{"formula": "unsupported (010) thin film of polar orthorhombic HfO2 (space group Pmn21) with a thickness of 4 metal-atom layers", "case": "bare slab, Miller indices for a 3.4 × 5.1 × 3.8 Å cell", "xc": "r2SCAN+rVV10", "remark": "not checked against measurements", "effective coordination number in cation layer 1 from the surface, averaged over both faces": 5.1, "effective coordination number in cation layer 2 from the surface, averaged over both faces": 6.1}
{"formula": "a free-standing (101) film of 3 cation layers cut from tetragonal (P42/nmc) Hf0.5Zr0.5O2", "case": "indexed on a 3.6 × 3.6 × 5.2 Å cell, Hf and Zr in alternate planes, bare", "xc": "r2SCAN+rVV10", "remark": "not checked against measurements; it may have no barrier to the lower form; only metastable", "effective coordination number (ECoN) of cation layer 1 from the higher-vacuum-level surface": 6.2, "effective coordination number (ECoN) of cation layer 2 from the higher-vacuum-level surface": 7.2, "effective coordination number (ECoN) of cation layer 3 from the higher-vacuum-level surface": 6.2}